As vacancy near the interface of pseudomorphic In₀.₅Ga₀.₅As on InP(001), 6.6 Å into the In0.5Ga0.5As from interface 1, at a site bonded to 2 Ga + 2 In | HSE06 (remark: one site in one model; this method missed its lab check) | isotropic Ga-69 hyperfine coupling constant of the atom with the largest spin density, charge state -2: 862.4 MHz